Simulation summary

At the TASK level, wurtzite beryllia (+1.5% biaxial strain in the (11-20) plane, other dimensions held) shows a computed lowest direct bandgap of 9.575 eV. Measurements on unstrained BeO (P63mc) find a band gap of 10.59 eV (ground-state structure, not zinc-blende; at Γ). According to r²SCAN, Cs2KInBr4 (P2/m) (at 4.5 GPa) (remark: without LO-TO splitting) has a highest phonon wavenumber at q = 0 (without LO–TO splitting) of 173 cm⁻¹. According to PBEsol on HSE06 bands + SOC, zinc-blende indium(III) nitride (+2% uniaxial strain along [110]) has an electron mobility averaged over all directions at 300 K of 12640 cm² V⁻¹ s⁻¹, a μe along the stress axis at 300 K of 11510 cm² V⁻¹ s⁻¹ and a mean electron mobility transverse to the applied stress at 300 K of 13200 cm² V⁻¹ s⁻¹. When unstrained InN (zincblende, F-43m) is measured, the electron mobility is 220 cm²/(V s) (300 K). At the WC level, L12 TaRh3 (Pm-3m, no. 221) shows an average DOS within approximately ±0.2 eV of the Fermi level of 0.529 states/eV per atom and a mean magnitude of the group velocity on the Fermi surface of 5.307 10⁵ m/s. According to GGA-PBEsol, CsVS2 (C2/c, no. 15) (-3% uniaxial strain along [010]) (remark: without LO-TO splitting) has a highest phonon wavenumber at q = 0 (without LO–TO splitting) of 471 cm⁻¹. According to HSE06+D3(BJ), ScInS3 (Cmc21, no. 36) has an average volume per atom of 22 Å^3/atom. At the BLYP level, ScAl5N6 (P-4m2) (+1.6% biaxial strain in the (110) plane, other dimensions held) shows a computed lowest direct bandgap of 2.906 eV. According to PET-MAD-S 1.6 (machine-learned potential), MgAgInSn (P3m1, no. 156) has a softest optical mode frequency at q = 0 (negative if unstable) of 61.24 cm⁻¹. At the GGA-PBEsol level, Mn2RhB2 (Cmmm, no. 65) (+4.5% shear strain between [010] and [001]) shows a computed electronic band gap of 0.0 eV. According to MACE-MPA-0 (machine-learned potential), InGa3P3Sb (R3m, no. 160) (remark: without LO-TO splitting) has a highest phonon wavenumber at q = 0 (without LO–TO splitting) of 350 cm⁻¹. According to PET-OMat-S (machine-learned potential), Y2RuFeZn (Imm2, no. 44) has a compression modulus of 98 GPa. At the PET-OMat-S (machine-learned potential) level, MoVB4 (Immm) shows a ΔHf of -0.5 eV/atom.